OFR2 run on AlPS₄ (aluminum thiophosphate) (space group I4̄, tetragonal), +1% isotropic strain within the (001) plane finished: E_strain = 0.186 meV/atom, average in-plane stress (tensile positive) = 0.214 GPa
HISS run on TaNi₅ (space group P6̄2m, hexagonal) (remark: without LO-TO splitting) finished: highest optical phonon frequency at Γ = 302 cm⁻¹
r2SCAN+SOC run on Ba₂ScO₃ (space group Immm, orthorhombic), -0.75% [001] uniaxial strain finished: DOS within ~0.2 eV of EF = 0.123 states/eV per atom, E_strain = 0.435 meV/atom, uniaxial stress (+ tensile, − compressive) = -1.019 GPa
GGA-PBEsol run on Sr2CdO3 (space group Imm2), +1.6% biaxial strain in the (001) plane finished: computed band gap = 1.44 eV